Calculated properties

F-terminated Ge(111) (one F per surface Ge atom), etch step (*Ge)3GeF + HF(g) → (*Ge)2GeF2 + *GeH (HF breaking the Ge-Ge back bond), simulation cell of 1.25 nm² by r2SCAN+rVV10 → Ge-F distance at the transition state (a bond that the reaction forms) 1.88 Å, Ge-H distance at the transition state (a bond that the reaction forms) 1.77 Å, scissile F–H bond length in the transition structure 1.20 angstrom, TS bond distance of the Ge–Ge bond cleaved in the reaction 3.08 angstrom, TS imag. freq. (lower limit) 768 cm^-1